First-principles data

| Compound | Case | Method | Remark | Core-level Zn 2p binding-energy shift (relative to its element's mean in the defect-free film, mean over the 4 sites where it's bonded to 5 O) [eV] |
|---|---|---|---|---|
| amorphous InGaZnO<sub>4</sub> generated with a cooling rate of 3 K/ps | random atom, no defects introduced | r2SCAN ΔSCF | not checked against measurements; a learned potential made the glass | -0.14 |